Calculations on Mn2Ga3 (P4/m) with r²SCAN, with independent particles yield a film extinction coefficient at 193 nm of 2.68 and a film RI at 193 nm of 1.20.
Calculations on Ag₂AsSe₃ (P2₁/c, monoclinic) with r²SCAN+rVV10 with the gap of HSE06, with independent particles yield a film extinction coefficient at 193 nm of 1.97, a film RI at 193 nm of 1.76 and a thickness giving an optical density (OD) of 3 at a wavelength of 193 nm of 54 nm.
With r²SCAN, with independent particles, we obtain for Ti₃Ni₁₃ (P6̄m2, hexagonal) a film extinction coefficient at 193 nm of 1.97 and a film RI at 193 nm of 0.97.
With r²SCAN, with independent particles, we obtain for LiAg₆F₁₂ (R3̄, rhombohedral) a film extinction coefficient at 193 nm of 0.20 and a film RI at 193 nm of 1.53.